Calculated properties

Q: What does RPBE//r²SCAN+rVV10 give for the reaction BH2* → BH* + H* (decomposition of an adsorbed fragment; the group's H moves to a surface Si atom that is three or more bonds from its site, and its B atom bonds to a surface Si atom that is two bonds from its site) at the two atoms of one dimer (Si-BH2 and Si-H) on otherwise pristine Si(001)-2×1 surface except for one C atom located just underneath the site (periodic surface cell, 2.36 nm²) (remark: r2SCAN+rVV10 missed its lab check on barriers; may be too high, as neighbouring dimers tilt alike at a saddle; the surface rearranged as it relaxed)?
A: The ΔE‡ is 0.87 eV.

Q: What does CCSD(T)//ωB97X-D3(BJ) give for the gas-phase dissociation Ta(vinyl)F4 → Ta(vinyl)F3 + F (remark: not checked against measurements)?
A: The D_0 is 6.12 eV.

Q: What does HSE06 hybrid DFT give for Nb on Hf's site next to S on O's site in monoclinic HfO2 in P21/c (charge 0, spin 1/2, on the O site with 3 Hf at a mean 2.08 Å, about C1 symmetry, nucleus: O with 1 Nb at 2.11 Å and 3 Hf at 2.15 to 2.24 Å, 2.11 Å from the atom with the most spin, the lower in isotropic coupling's size of 2 such)?
A: The ¹⁷O isotropic hyperfine coupling constant is -0.46 MHz, the A_dip(¹⁷O) (A∥ = A_iso + 2A_dip) is -3.00 MHz, the ¹⁷O nuclear quadrupole coupling e²Qq/h is 0.99 MHz, the EFG asymmetry parameter η is 0.42, the Voronoi spin population of the atom is 0.021 electrons and the p-orbital spin population in the atom's PAW sphere is 0.003 electrons.

Q: What does binary-encounter-Bethe (BEB) theory on G0W0 levels//ωB97X-D3(BJ) give for gaseous BMeF2 (name: difluoro(methyl)borane) (remark: not checked against measurements)?
A: The Maxwellian electron-impact ionization rate coefficient at Te = 2 eV is 2.5e-17 m³/s, the Maxwellian electron-impact ionization rate coefficient at Te = 3 eV is 3.9e-16 m³/s, the Maxwellian electron-impact ionization rate coefficient at Te = 5 eV is 4.2e-15 m³/s and the Maxwellian electron-impact ionization rate coefficient at Te = 10 eV is 3.1e-14 m³/s.

Q: What does PBEsol on HSE06 geometries give for substitutional germanium on the yttrium site next to substitutional nitrogen on the oxygen site (Ge_Y–N_O) in cubic Y2O3 in Ia-3, #206 (charge +1, spin 1/2, on the Y site with 6 O at a mean 2.28 Å, about C1 symmetry, nucleus: N with 1 Ge at 1.86 Å and 3 Y at 2.54 to 2.64 Å, part of the defect and with the most spin)?
A: The isotropic ¹⁴N hfcc is 17.4 MHz, the ¹⁴N dipolar HFCC A_dip (A∥ = A_iso + 2A_dip) is 33.3 MHz and the Voronoi spin population of the atom is 0.765 electrons.

Task: estimate the HSE06 hybrid DFT result for a molybdenum interstitial defect (Mo_i) in wurtzite GaN in P6_3mc, #186 (charge +3, spin 3/2, about Cs symmetry, nucleus: Ga with 4 N at 1.94 to 1.96 Å, 3.89 Å from the atom with the most spin) (remark: the isotropic part lacks core polarization).
Answer: A_iso(⁶⁹Ga) 12.7 MHz and Ga-69 dipolar hyperfine constant A_dip (A∥ = A_iso + 2A_dip) 1.48 MHz

Task: estimate the HSE06 hybrid DFT result for substitutional carbon on the oxygen site next to substitutional chlorine on the oxygen site (C_O–Cl_O) in monoclinic ZrO2 (charge 0, spin 1/2, on the O site with 4 Zr at a mean 2.21 Å and the O site with 3 Zr at a mean 2.09 Å, about C1 symmetry, nucleus: Zr with 6 O at 2.09 to 2.23 Å, 1 C at 2.27 Å and 1 Cl at 3.24 Å, 2.27 Å from the atom with the most spin) (remark: this charge is never the stable one; the isotropic part is numerically unsure by about 3 MHz; the isotropic part lacks core polarization).
Answer: ⁹¹Zr principal hyperfine coupling constant of smallest magnitude 5.33 MHz, intermediate-magnitude principal value of the ⁹¹Zr hyperfine tensor 8.86 MHz and zirconium-91 principal hyperfine coupling (largest in magnitude) 9.26 MHz

Q: What does r²SCAN+rVV10 give for the reaction 1/2 F2(g) → F(surface) on Si(111), with one F on each top Si atom, after adsorbing 1.7 F per nm² (1.15 nm² cell) (remark: this method missed its lab check on metals; a rebuilt layer, which a real surface needn't reach)?
A: The mean differential reaction energy over the range from zero to this coverage is -3.43 eV.

Q: What does rev-vdW-DF2 give for the CH3CH2I adsorbate on Ru(0001) with an existing adlayer of 1.9 C5H4Me per nm² (cell cross-section 1.59 nm^2)?
A: The net adsorbate charge (Bader partitioning of the electron density) is 0.07 e, the work function change upon adsorption, ΔΦ is -0.34 eV and the highest harmonic vibrational frequency of the adsorbate is 3040 1/cm.

Q: What does ωB97X-D3(BJ) give for gaseous Ti(OMe)4(SMe2) (name: (dimethyl sulfide)tetramethoxotitanium)?
A: The distance from the Ti centre to the nearest ligand O atom is 1.805 angstrom, the longest Ti–O distance from the central atom to a ligand is 1.834 angstrom, the Ti-S internuclear distance is 2.742 angstrom, the min ∠O-Ti-O is 99 deg, the largest O–Ti–O bond angle is 121 deg and the smallest O–Ti–S bond angle is 79 deg.

Q: What does r2SCAN meta-GGA give for platinum on an osmium site at an I2-type (0001) stacking fault in hexagonal Os in P6_3/mmc, #194?
A: The Q_Bader(Pt), site nearest the fault plane is -0.47 e, the dNN(Pt), site closest to fault plane is 2.716 angstrom, the net atomic charge of Pt from Bader analysis, far from the fault is -0.47 e, the shortest bond length of Pt in the bulk-like region away from the fault is 2.703 angstrom and the defect relaxation volume away from the fault, in the bulk-like region is 1.0 Å3.

Q: What does r2SCAN meta-GGA give for Re at the Σ3 (111)[1-10] symmetric tilt grain boundary in bcc W (substituting on the most compressed W site, one solute atom per 0.70 nm²) (remark: this method missed its lab check)?
A: The energy change on moving the solute from a substitutional site in bulk W to the segregation site is -0.73 eV.

Q: What does RPBE//rev-vdW-DF2 give for AlCl2 adsorbed on the Ir(111) surface precovered with 4.8 × 10^14 AlCl/cm² (cell cross-section 1.03 nm^2) (remark: the same calculation in rev-vdW-DF2 missed its lab check on clean surfaces)?
A: The formation energy relative to Al(s), HCl(g) and H2(g) is -3.19 eV and the coverage-induced change in adsorption energy from the clean surface (positive if weaker) is 0.12 eV.

Task: estimate the r²SCAN ΔSCF result for a gold interstitial defect (Au_i) in zinc-blende GaAs (charge +1, atom: As with 4 Ga at 2.45 to 2.67 Å and 1 Au at 2.55 Å, 2.5 Å from the defect) (remark: such values missed their lab check; one k-point can split like atoms by about 0.3 eV).
Answer: EB(As 3d) − EB(As 3d, perfect crystal) 0.27 eV, initial-state term of ΔEB(As 3d) (defective minus perfect crystal) 0.41 eV and screening contribution to the As 3d binding-energy shift with respect to the pristine crystal -0.14 eV

Task: estimate the DD-r²SCAN result for substitutional iridium on the titanium site (Ir_Ti) in rutile (TiO2) (μ_tot(q = +1) = 2 μB, μ_tot(q = 0) = 1 μB) (remark: depends on the cell's size).
Answer: generalised configuration coordinate offset ΔQ between the +1 and 0 charge states 2.12 amu^½ Å and largest atomic displacement between the +1 and 0 charge states 0.07 angstrom

Q: What does harmonic transition-state theory on optB88-vdW//rev-vdW-DF2 give for the surface reaction HCHO_ads → CH2_ads + O_ads on Mo(110) with 10.7 × 10¹⁴ cm⁻² of preadsorbed O (cell cross-section 1.12 nm^2) (remark: the same calculation in rev-vdW-DF2 missed its lab check on clean surfaces' barriers; the layer has a lower arrangement that the search missed; any barrier to entering the layer is left out)?
A: The log10 of the reactive uptake coefficient at 300 °C, excluding site blocking by the layer is 0.0.